{"compound": "CaPtSn", "space_group": "Pnma", "method": "r2SCAN", "formation energy [eV per atom]": -1.00}
{"compound": "Ba3Ti2O7", "space_group": "I4/mmm", "method": "r2SCAN", "formation energy [eV per atom]": -3.33}
{"compound": "CrGa4", "space_group": "Im-3m", "method": "r2SCAN", "formation energy [eV per atom]": -0.10}
{"compound": "eta-MoC", "measured": "MoC (phase not stated): formation enthalpy -0.04336 eV/atom (298 K)", "method": "r2SCAN", "formation energy [eV per atom]": 0.10}
{"compound": "GaHf2SbTe2", "space_group": "P-4m2", "method": "r²SCAN+rVV10", "formation energy [eV per atom]": -0.75}
{"compound": "BaPb3Ti4O12", "space_group": "I4mm", "method": "HSE06", "formation energy [eV per atom]": -2.59}
{"compound": "LiRuO2", "space_group": "Pnnm", "method": "r2SCAN", "formation energy [eV per atom]": -1.42}
{"compound": "K2ZrS2F2", "space_group": "C2/m", "method": "r²SCAN+rVV10", "formation energy [eV per atom]": -2.64}
{"compound": "BaMg2PbSn", "space_group": "P4/nmm", "method": "r²SCAN+rVV10", "formation energy [eV per atom]": -0.54}
{"compound": "Li2WO4-IV", "space_group": "C2/c", "measured": "Li2WO4 (hexagonal, R-3): formation enthalpy -1603.7 kJ/mol (298 K)", "method": "r2SCAN", "formation energy [eV per atom]": -2.42}
{"compound": "ReIn3P2", "space_group": "P-6m2", "method": "r²SCAN+rVV10", "formation energy [eV per atom]": -0.18}
{"compound": "KPtSi", "space_group": "P4/nmm", "method": "r2SCAN", "formation energy [eV per atom]": -0.50}